Calculated properties

r2SCAN+rVV10 run on Cd₄SeS₃ in R3m, no. 160 finished: square root of the per-axis mean-square displacement (MSD) of Cd at 298 K = 0.144 Å, square root of the per-axis mean-square displacement (MSD) of Se at 298 K = 0.136 Å, square root of the per-axis mean-square displacement (MSD) of S at 298 K = 0.126 Å
DFT-r2SCAN run on thiospinel Rh₂NiS₄ finished: square root of the per-axis mean-square displacement (MSD) of Ni at 298 K = 0.077 Å, square root of the per-axis mean-square displacement (MSD) of Rh at 298 K = 0.072 Å, square root of the per-axis mean-square displacement (MSD) of S at 298 K = 0.076 Å
r2SCAN+rVV10 run on LaAgSnSe3 in P21/m finished: square root of the per-axis mean-square displacement (MSD) of Ag at 298 K = 0.148 Å, square root of the per-axis mean-square displacement (MSD) of La at 298 K = 0.097 Å, square root of the per-axis mean-square displacement (MSD) of Sn at 298 K = 0.128 Å, square root of the per-axis mean-square displacement (MSD) of Se at 298 K = 0.108 Å
DFT-r2SCAN run on LiGeTaO₅ in P2₁/c, no. 14 finished: square root of the per-axis mean-square displacement (MSD) of Li at 298 K = 0.129 Å, square root of the per-axis mean-square displacement (MSD) of Ge at 298 K = 0.069 Å, square root of the per-axis mean-square displacement (MSD) of Ta at 298 K = 0.063 Å, square root of the per-axis mean-square displacement (MSD) of O at 298 K = 0.092 Å
r2SCAN+rVV10 run on barium strontium telluride Ba₃SrTe₄ in Cmmm, no. 65 finished: square root of the per-axis mean-square displacement (MSD) of Ba at 298 K = 0.111 Å, square root of the per-axis mean-square displacement (MSD) of Sr at 298 K = 0.116 Å, square root of the per-axis mean-square displacement (MSD) of Te at 298 K = 0.112 Å
DFT-r2SCAN run on RhBa₂O₃F in P4/nmm, no. 129 finished: square root of the per-axis mean-square displacement (MSD) of Ba at 298 K = 0.084 Å, square root of the per-axis mean-square displacement (MSD) of Rh at 298 K = 0.067 Å, square root of the per-axis mean-square displacement (MSD) of O at 298 K = 0.096 Å, square root of the per-axis mean-square displacement (MSD) of F at 298 K = 0.131 Å
r2SCAN+rVV10 run on AlTe (aluminum monotelluride) in C2/m, no. 12 finished: square root of the per-axis mean-square displacement (MSD) of Al at 298 K = 0.128 Å, square root of the per-axis mean-square displacement (MSD) of Te at 298 K = 0.126 Å
DFT-r2SCAN run on Ag₂SO₄ (silver sulphate) in I-42m, no. 121 finished: square root of the per-axis mean-square displacement (MSD) of Ag at 298 K = 0.164 Å, square root of the per-axis mean-square displacement (MSD) of S at 298 K = 0.138 Å, square root of the per-axis mean-square displacement (MSD) of O at 298 K = 0.188 Å
DFT-r2SCAN run on β-CuNa₂P₂O₇ finished: square root of the per-axis mean-square displacement (MSD) of Na at 298 K = 0.116 Å, square root of the per-axis mean-square displacement (MSD) of Cu at 298 K = 0.101 Å, square root of the per-axis mean-square displacement (MSD) of P at 298 K = 0.085 Å, square root of the per-axis mean-square displacement (MSD) of O at 298 K = 0.113 Å
DFT-r2SCAN run on HfZrO₄ (HZO) in I4₁md, no. 109 finished: square root of the per-axis mean-square displacement (MSD) of Hf at 298 K = 0.068 Å, square root of the per-axis mean-square displacement (MSD) of Zr at 298 K = 0.067 Å, square root of the per-axis mean-square displacement (MSD) of O at 298 K = 0.085 Å
DFT-r2SCAN run on strontium vanadate fluorapatite (SVAP) finished: square root of the per-axis mean-square displacement (MSD) of Sr at 298 K = 0.095 Å, square root of the per-axis mean-square displacement (MSD) of V at 298 K = 0.078 Å, square root of the per-axis mean-square displacement (MSD) of O at 298 K = 0.119 Å, square root of the per-axis mean-square displacement (MSD) of F at 298 K = 0.145 Å
DFT-r2SCAN run on strontium calcium titanium oxide SrCaTi₂O₆ in Pmc2₁, no. 26 finished: square root of the per-axis mean-square displacement (MSD) of Sr at 298 K = 0.080 Å, square root of the per-axis mean-square displacement (MSD) of Ca at 298 K = 0.092 Å, square root of the per-axis mean-square displacement (MSD) of Ti at 298 K = 0.066 Å, square root of the per-axis mean-square displacement (MSD) of O at 298 K = 0.083 Å
DFT-r2SCAN run on yttrium hafnium oxide Y₂HfO₅ in Pnma, no. 62 finished: square root of the per-axis mean-square displacement (MSD) of Y at 298 K = 0.080 Å, square root of the per-axis mean-square displacement (MSD) of Hf at 298 K = 0.060 Å, square root of the per-axis mean-square displacement (MSD) of O at 298 K = 0.097 Å
DFT-r2SCAN run on barium copper arsenide BaCu₂As₂ in I4/mmm, no. 139 finished: square root of the per-axis mean-square displacement (MSD) of Ba at 298 K = 0.100 Å, square root of the per-axis mean-square displacement (MSD) of Cu at 298 K = 0.133 Å, square root of the per-axis mean-square displacement (MSD) of As at 298 K = 0.115 Å
DFT-r2SCAN run on barium indium oxide Ba₃In₂O₆ in I4/mmm, no. 139 finished: square root of the per-axis mean-square displacement (MSD) of Ba at 298 K = 0.089 Å, square root of the per-axis mean-square displacement (MSD) of In at 298 K = 0.071 Å, square root of the per-axis mean-square displacement (MSD) of O at 298 K = 0.117 Å
DFT-r2SCAN run on CaY4S7 in Cm finished: square root of the per-axis mean-square displacement (MSD) of Ca at 298 K = 0.090 Å, square root of the per-axis mean-square displacement (MSD) of Y at 298 K = 0.096 Å, square root of the per-axis mean-square displacement (MSD) of S at 298 K = 0.105 Å
DFT-r2SCAN run on zirconium ruthenium platinum antimonide Zr₂RuPtSb₂ in I-42d, no. 122 finished: square root of the per-axis mean-square displacement (MSD) of Zr at 298 K = 0.063 Å, square root of the per-axis mean-square displacement (MSD) of Ru at 298 K = 0.061 Å, square root of the per-axis mean-square displacement (MSD) of Pt at 298 K = 0.065 Å, square root of the per-axis mean-square displacement (MSD) of Sb at 298 K = 0.064 Å
r2SCAN+U+rVV10 run on CsTi2Cl7 in P21/m finished: square root of the per-axis mean-square displacement (MSD) of Cs at 298 K = 0.166 Å, square root of the per-axis mean-square displacement (MSD) of Ti at 298 K = 0.127 Å, square root of the per-axis mean-square displacement (MSD) of Cl at 298 K = 0.149 Å
DFT-r2SCAN run on Mo₂Cs₃O₆F₃ in P6₃/mmc, no. 194 finished: square root of the per-axis mean-square displacement (MSD) of Cs at 298 K = 0.147 Å, square root of the per-axis mean-square displacement (MSD) of Mo at 298 K = 0.116 Å, square root of the per-axis mean-square displacement (MSD) of O at 298 K = 0.149 Å, square root of the per-axis mean-square displacement (MSD) of F at 298 K = 0.135 Å
DFT-r2SCAN run on TbNiIn2 in Cmcm finished: square root of the per-axis mean-square displacement (MSD) of Tb at 298 K = 0.089 Å, square root of the per-axis mean-square displacement (MSD) of Ni at 298 K = 0.090 Å, square root of the per-axis mean-square displacement (MSD) of In at 298 K = 0.085 Å
DFT-r2SCAN run on Li₁₂Na₃RbSi₄O₁₆ in I4/m, no. 87 finished: square root of the per-axis mean-square displacement (MSD) of Rb at 298 K = 0.106 Å, square root of the per-axis mean-square displacement (MSD) of Na at 298 K = 0.122 Å, square root of the per-axis mean-square displacement (MSD) of Li at 298 K = 0.107 Å, square root of the per-axis mean-square displacement (MSD) of Si at 298 K = 0.070 Å, square root of the per-axis mean-square displacement (MSD) of O at 298 K = 0.090 Å
DFT-r2SCAN run on lithium strontium cobalt nitride LiSr₂CoN₂ in P4₂/mnm, no. 136 finished: square root of the per-axis mean-square displacement (MSD) of Li at 298 K = 0.136 Å, square root of the per-axis mean-square displacement (MSD) of Sr at 298 K = 0.089 Å, square root of the per-axis mean-square displacement (MSD) of Co at 298 K = 0.086 Å, square root of the per-axis mean-square displacement (MSD) of N at 298 K = 0.096 Å
r2SCAN+rVV10 run on K₃BS₃ in P2₁/c, no. 14 finished: square root of the per-axis mean-square displacement (MSD) of K at 298 K = 0.165 Å, square root of the per-axis mean-square displacement (MSD) of B at 298 K = 0.128 Å, square root of the per-axis mean-square displacement (MSD) of S at 298 K = 0.147 Å
DFT-r2SCAN run on IrSe₂F in C2/m, no. 12 finished: square root of the per-axis mean-square displacement (MSD) of Ir at 298 K = 0.073 Å, square root of the per-axis mean-square displacement (MSD) of Se at 298 K = 0.084 Å, square root of the per-axis mean-square displacement (MSD) of F at 298 K = 0.108 Å
DFT-r2SCAN run on BeCu₂GeS₄ in I-42m, no. 121 finished: square root of the per-axis mean-square displacement (MSD) of Cu at 298 K = 0.111 Å, square root of the per-axis mean-square displacement (MSD) of Be at 298 K = 0.097 Å, square root of the per-axis mean-square displacement (MSD) of Ge at 298 K = 0.080 Å, square root of the per-axis mean-square displacement (MSD) of S at 298 K = 0.085 Å
r2SCAN+rVV10 run on In₄Sb₃As in P-43m, no. 215 finished: square root of the per-axis mean-square displacement (MSD) of In at 298 K = 0.123 Å, square root of the per-axis mean-square displacement (MSD) of Sb at 298 K = 0.113 Å, square root of the per-axis mean-square displacement (MSD) of As at 298 K = 0.111 Å
DFT-r2SCAN run on magnesium chromium titanium sulfide Mg₂Cr₃TiS₈ in R-3m, no. 166 finished: square root of the per-axis mean-square displacement (MSD) of Mg at 298 K = 0.098 Å, square root of the per-axis mean-square displacement (MSD) of Cr at 298 K = 0.087 Å, square root of the per-axis mean-square displacement (MSD) of Ti at 298 K = 0.094 Å, square root of the per-axis mean-square displacement (MSD) of S at 298 K = 0.094 Å
DFT-r2SCAN run on silver copper chromium selenide AgCuCr₄Se₈ in F-43m, no. 216 finished: square root of the per-axis mean-square displacement (MSD) of Ag at 298 K = 0.109 Å, square root of the per-axis mean-square displacement (MSD) of Cu at 298 K = 0.106 Å, square root of the per-axis mean-square displacement (MSD) of Cr at 298 K = 0.093 Å, square root of the per-axis mean-square displacement (MSD) of Se at 298 K = 0.093 Å
DFT-r2SCAN run on Ti3Ni4Bi4 in I-42m finished: square root of the per-axis mean-square displacement (MSD) of Ti at 298 K = 0.073 Å, square root of the per-axis mean-square displacement (MSD) of Ni at 298 K = 0.076 Å, square root of the per-axis mean-square displacement (MSD) of Bi at 298 K = 0.074 Å
DFT-r2SCAN run on perovskite calcium ruthenium trioxide finished: square root of the per-axis mean-square displacement (MSD) of Ca at 298 K = 0.080 Å, square root of the per-axis mean-square displacement (MSD) of Ru at 298 K = 0.051 Å, square root of the per-axis mean-square displacement (MSD) of O at 298 K = 0.078 Å
r2SCAN+U run on manganese indium oxide Mn₂In₂O₇ in Fd-3m, no. 227 finished: square root of the per-axis mean-square displacement (MSD) of Mn at 298 K = 0.053 Å, square root of the per-axis mean-square displacement (MSD) of In at 298 K = 0.076 Å, square root of the per-axis mean-square displacement (MSD) of O at 298 K = 0.075 Å
DFT-r2SCAN run on intermetallic ScCo₂Sn in Fm-3m, no. 225 finished: square root of the per-axis mean-square displacement (MSD) of Sc at 298 K = 0.065 Å, square root of the per-axis mean-square displacement (MSD) of Co at 298 K = 0.072 Å, square root of the per-axis mean-square displacement (MSD) of Sn at 298 K = 0.063 Å